Simulation summary

## Ag2Pd5Zr (I4/mmm, no. 139), (100)-oriented surface, 4.0 Å film
DFT-r2SCAN results
remark: doubtful
average DOS within approximately ±0.2 eV of the Fermi level: 0.333 states/eV per atom

## GeFCl (P1, no. 1), neutral vacant chlorine site (VCl) (2-fold site), 36-atom cell, from the pure elements
DFT-HSE06 results
remark: doubtful: it includes the strain energy of another functional's geometry
formation energy: 2.77 eV

## PdPt4Ru (P4/mmm, no. 123)
DFT-PBEsol results
bulk modulus B: 282 GPa

## Rb4IBr3F4 (Amm2, no. 38)
HSEsol results
calculated VBM–CBM gap: 3.20 eV

## V3NbTa2N6 (P-6, no. 174), neutral vanadium-on-tantalum antisite defect (site 2 of 2), 36-atom cell
DFT-HSE06 results
average DOS within approximately ±0.4 eV of the Fermi level: 0.175 states/eV per atom

## K4Na2AsBi (P-6m2, no. 187), sulfur replacing arsenic (SAs), 1 in 4
DFT-HSE06 results
maximum atom-resolved spin moment: 0.011 Bohr magnetons

## NiCaSi2 (P63/mmc, no. 194), (11-20)-oriented surface, 3.8 Å film
rMS-RPBEl results
work function: 3.69 eV

## Al2AgTi (I-4m2, no. 119)
PBEsol+SOC results
volume: 16.0 Å³ per atom

## Sn2VSe6 (C2/m, no. 12), ultrathin sheet, 2 layers
PBEsol+DMFT results
remark: doubtful: the cells may differ in a second way, such as a distortion that only some of them made, so their differences needn't come from the stated change
calculated VBM–CBM gap: 0.00 eV

## Y3Te2S2 (P-1, no. 2), neutral vacant yttrium site (VY) (next to 4 S and 2 Te), 35-atom cell, from the pure elements
DFT-HSE06 results
remark: doubtful: it includes the strain energy of another functional's geometry
formation energy: 2.19 eV

## ordered Mg0.25Zn0.75Se0.75Te0.25 (P3m1, no. 156), bismuth replacing tellurium (BiTe), 1 in 4
DFT-r2SCAN results
ΔE_sub: 1.98 eV

## ordered Cd0.75Zn0.25S0.75Te0.25 (P1, no. 1), silver replacing cadmium (AgCd) (site 2 of 6), 1 in 12
r2SCAN+rVV10 results
remark: doubtful: it includes the strain energy of another functional's geometry
ΔE_sub: 1.43 eV

## MoV10 (C2/m, no. 12)
DFT-HSE06 results
calculated VBM–CBM gap: 0.00 eV

## ordered Mg0.25Zn0.75S0.25Se0.75 (Cm, no. 8), (010)-oriented surface, 8.0 Å film
r2SCAN+D4 results
surface energy: 0.53 J m⁻²

## Mg3Zr2 (R-3m)
HSE12s results
calculated VBM–CBM gap: 0.00 eV

## HfGeSi2O8 (Immm, no. 71), neutral vacant oxygen site (VO) (next to 1 Ge, 1 Hf and 1 Si), 36-atom cell, from the pure elements
AM05 results
remark: doubtful: it includes the strain energy of another functional's geometry
formation energy: 4.07 eV

## NbTiSi4 (C2/m, no. 12)
SCAN+rVV10 results
remark: doubtful: it includes the strain energy of another functional's geometry
formation energy per atom: -0.46 eV/atom

## Au3Cu2 (I4/mmm), Pt substituting for Cu, 1 in 10
DFT-r2SCAN results
unit-cell edge length a: 2.850 Å
unit-cell parameter c: 18.86 Å
mean distance between the dopant and its 12 nearest neighbours: 2.780 Å
relative change in volume per atom: 1.087 %

## SnAu3Ag2 (C2, no. 5)
TPSS results
volume: 18.2 Å³ per atom

## Ba2Se3 (Cmc21, no. 36), (010)-oriented surface, 8.8 Å film
DFT-HSE06 results
ionization potential: 5.85 eV

## AgCuNi3Ca (Amm2, no. 38)
DFT-PBEsol results
average DOS within approximately ±0.4 eV of the Fermi level: 1.025 states/eV per atom
enthalpy of mixing ΔH_mix from the P6/mmm end members CaNi3Cu2 and CaNi3Ag2: 16.43 meV/atom

## Ga3RhSc4 (P4/mmm, no. 123), (110)-oriented surface, 7.0 Å film
DFT-PBEsol results
average DOS within approximately ±0.2 eV of the Fermi level: 0.984 states/eV per atom

## BiAlS2 (R-3m, no. 166), (11-20)-oriented surface, 7.0 Å film
DFT-PBEsol results
surface energy: 0.45 J m⁻²

## NiRu2B2 (P4/mbm, no. 127)
DFT (LDA) results
average DOS within approximately ±0.4 eV of the Fermi level: 0.648 states/eV per atom